Crystal & Space group & Case & Method & Remark & Result \\
\hline
CuHg2GaTe4 & I-4 & (102) surface, ending in CuHg2GaTe3 over Te and, on the other side, ending in Te over CuHg2GaTe3 & r2SCAN+rVV10 & - & average surface formation energy 0.38 J/m^2; half the trace of the mean surface stress tensor (tensile positive) 0.3 N/m \\
Ag5 K1 S3 & P-62c, No. 190 & vacant S site (VS), site 6h at 0.09 0.87 0.25, in the growth that favours it most & r2SCAN with HSE06 band edges & further charges may be stable & defect formation energy of the +2 charge state for E_F at the valence band edge 1.98 eV; defect formation energy of the +1 charge state for E_F at the valence band edge 1.14 eV; defect formation energy of the 0 charge state for E_F at the valence band edge 1.49 eV \\
orthorhombic GeS2 & Fdd2, No. 43 & (111) surface plane, S-terminated, with Ge and S beneath, from the bulk band edges & HSE06 & - & E_vac − E_CBM 3.67 eV \\
Ruddlesden–Popper Sr2FeO3F & - & - & r2SCAN+U & - & ΔE_hull 3 meV per atom; mass density 5.04 g/cm3 \\
Ag1 Al1 S4 Zn2 & I-42m, No. 121 & (110) surface plane, AgAlS2-terminated, with S beneath, from the bulk band edges & HSE06 & - & E_vac − E_CBM 3.55 eV \\
B10 O21 Pb6 & P-1, No. 2 & Bi incorporated on the Pb sublattice (BiPb), site 2i at 0.24 0.26 0.06, in the growth that favours it most & r2SCAN with HSE06 band edges & further charges may be stable & ΔH_f (E_F = E_VBM + E_g/2) 0.27 eV \\
6H-perovskite Ba3NiIr2O9 & - & neutral vacant Ba site (VBa), site 2b at 0 0 0.25, Ba-rich & r2SCAN+U & - & E_form 7.17 eV \\
β-Ga2O3 & - & Pd interstitial (Pd_i) & DD-RSH-CAM & further charges may be stable & zero-phonon line (ZPL) for hole capture at q = +1 2.99 eV; relaxation energy E_rel (hole capture, initial charge +1) 1.50 eV; average phonon energy for hole capture in charge state +1 56 meV; lower limit on the Huang–Rhys factor for hole capture by a center of charge +1 26.9; classical NMP hole-capture barrier (initial charge state +1) 0.37 eV; emission peak energy for radiative hole capture in charge state +1 1.48 eV \\
Ba2 S3 Zn1 & Pnma, No. 62 & (101) surface plane, Ba-terminated, with 2 S and BaS beneath, from the bulk band edges & HSE06 & - & VBM depth below vacuum 3.88 eV \\
Ba4 Hf1 O12 Ti3 & I4mm, No. 107 & (100) surface plane, HfTi3O8-terminated, with Ba4O4 beneath, from the bulk band edges & HSE06 & - & E_vac − E_CBM 3.62 eV \\
Cl6 Li1 Rb2 V1 & C2/m, No. 12 & (010) surface plane, terminated by 2 Cl, with Rb2LiVCl2 beneath & r2SCAN+U & - & outward displacement of the outermost Cl atoms relative to the slab centre -0.14 angstrom \\
Bi1 O11 Sr2 V3 & P-1, No. 2 & vacant O site (Va_O), site 2i at 0.47 0.66 0.41 & r2SCAN with HSE06 band edges & further charges may be stable & zero-phonon line (ZPL) for hole capture at q = +1 2.67 eV; relaxation energy E_rel (hole capture, initial charge +1) 1.05 eV; average phonon energy for hole capture in charge state +1 83 meV; lower limit on the Huang–Rhys factor for hole capture by a center of charge +1 12.6; classical NMP hole-capture barrier (initial charge state +1) 0.63 eV; emission peak energy for radiative hole capture in charge state +1 1.62 eV \\
Y3Al5O12 & - & Cu migration by the interstitial mechanism, garnet, charge +1 & HSE06 & this method missed its lab check & 3D migration barrier 0.40 eV \\
Ge2SeS & P21/m & As on Ge's site, site 2e at 0.11 0.25 0.37, in the growth that favours it most & r2SCAN+rVV10 with HSE06 band edges & further charges may be stable & ΔH_f (E_F = E_VBM + E_g/2) 1.07 eV \\
K1 O3 S2 & Cc, No. 9 & Cl incorporated on the O sublattice (ClO), site 4a at 0.12 0.06 0.44 & r2SCAN with HSE06 band edges & - & (-1/0) level relative to the valence band maximum 2.81 eV; (-1/0) level's depth below the conduction band minimum 2.31 eV \\
Cd1 Ga1 Sb1 Se1 & R3m, No. 160 & Se antisite on the Sb site (SeSb) & r2SCAN+rVV10 with HSE06 band edges & - & (0/+1) level relative to the valence band maximum 0.96 eV; (0/+1) level's depth below the conduction band minimum 0.01 eV \\